Computed values

When a recoiling Sb atom in Sb2Te3 (tetradymite structure, bonded to 6 Te, 140-atom cell at 0 K, at r2SCAN+rVV10's lattice, kicked about 3° off [10-10], 42° from pointing at a bonded neighbour, on a line that passes 2.1 Å from the Te atom 2.4 Å ahead, one trajectory after a recoil of 9.95 eV) is calculated with r²SCAN (remark: not checked against measurements), the potential energy over the perfect crystal's (at the trajectory's highest frame) is 7.41 eV.

When a molybdenum atom occupying an aluminum lattice site (Mo_Al) in tetragonal ordered In0.5Al0.5P in P-4m2 is calculated with r2SCAN with HSE06 band edges (remark: a further charge may be stable), the highest stable charge is 1 e and the lowest stable charge is -1 e.

When a Ga atom (bonded to 5 O; to 4 O without the defect; 3.58 Å from the defect) at an O vacancy (charge +2; the missing O was bonded to 1 Ga and 2 Zn; nearest metals Zn at 1.7 Å, Ga at 2.6 Å, Zn at 3.1 Å, Zn at 3.2 Å and Ga at 3.3 Å) in a-GaZnO (Ga:Zn = 1:2) is calculated with r²SCAN (remark: such values missed their lab check; a learned potential made the glass; the sign means little, as η is near 1), the quadrupole coupling C_Q of ⁷¹Ga is 23.0 MHz and the field-gradient asymmetry η is 0.96.

When a carbon atom occupying an aluminum lattice site (C_Al) in alpha-alumina in R-3c (net spin 0 μB at charge -1 and 1 μB at charge -2, in a metastable form at charge -1) is calculated with HISS (remark: it has rearranged away from the named sites; one charge is never the lowest (negative U); this method missed its lab check), the transition level above valence band (-1/-2) is 6.40 eV and the transition level below conduction band (-1/-2) is 3.04 eV.

When an O atom (neighbours Ga at 1.80 Å (which has 4 O), In at 2.15 Å (6 O), In at 2.16 Å (6 O); 3.25 Å from the defect) at an O vacancy holding two H (charge 0; as two H on metals; the missing O was bonded to 2 In and 2 Ga; nearest metals Ga at 2.0 Å, Ga at 2.0 Å, In at 2.6 Å, In at 2.6 Å and Ga at 3.5 Å) in amorphous In-Ga oxide (In:Ga = 2:1) is calculated with r²SCAN (remark: such values missed their lab check; a learned potential made the glass), the quadrupole coupling C_Q of ¹⁷O is 5.27 MHz and the field-gradient asymmetry η is 0.37.

We ran DD-r2SCAN on the iron–silicon complex (Fe_Ga–Si_Ga) in monoclinic gallium oxide (in its lowest form at each charge) (remark: the supercell may bias an open shell's anisotropy; not checked against measurements) and found that its lowest principal value of the elastic dipole (positive if it expands the crystal) (charge 0) is -2.1 eV, its middle principal value of the elastic dipole (positive if it expands the crystal) (charge 0) is 0.7 eV and its highest principal value of the elastic dipole (positive if it expands the crystal) (charge 0) is 2.6 eV.

When an In atom (bonded to 6 O; 3.92 Å from the defect) at an O vacancy (charge +2; the missing O was bonded to 3 Ga; nearest metals Ga at 2.1 Å, Ga at 2.3 Å, Ga at 2.7 Å, Ga at 2.7 Å and Ga at 3.8 Å) in a-InGaO (In:Ga = 1:5) is calculated with r²SCAN (remark: not checked against measurements; a learned potential made the glass; without the cell's charged background, about 0.2 eV higher per unit of positive charge; with the core hole its sign may differ), the initial-state In 1s binding-energy shift (relative to its element's mean in the defect-free film) is -0.20 eV and the initial-state In 1s binding-energy shift (relative to the same atom without the defect) is 0.46 eV.

We ran r2SCAN+rVV10//rev-vdW-DF2 on the dissociation of adsorbed AlH(CH3)2 into adsorbed Al(CH3)2 and H on Al/Sc-terminated Al3Sc(111) with 8.6 preadsorbed Br atoms per nm² (1.16 nm² cell) (remark: the same calculation in rev-vdW-DF2 missed its lab check on clean surfaces' barriers; the saddle has no imaginary mode on a rigid slab) and found that its activation barrier from the adsorbed reactant is 0.00 eV.